DFT results

Nb2PdS6 in C2/m, sheet, 1 layer by PET-OMat-S (machine-learned potential) (remark: doubtful: it includes the strain energy of another functional's geometry) => formation energy per atom -0.81 eV atom⁻¹
LiSn3BiTe5 in R3m by DFT-HSE06 => formation energy per atom -0.39 eV atom⁻¹
NbNi4Al5 in P4/mmm by r2SCAN+rVV10 => formation energy per atom -0.62 eV atom⁻¹
Mg2Mo4Ni5Rh in I4/mmm by DFT-PBEsol => formation energy per atom -0.07 eV atom⁻¹
Co3Tl2O8 in C2/m by DFT-r2SCAN => formation energy per atom -1.10 eV atom⁻¹
AsIn2P in Pca21 by r2SCAN+rVV10 => formation energy per atom -0.24 eV atom⁻¹
Zr3Sc5Fe2Co6 in C2 by DFT-r2SCAN => formation energy per atom -0.26 eV atom⁻¹
BiO4Y in P2/c by DFT-HSE06 => formation energy per atom -2.02 eV atom⁻¹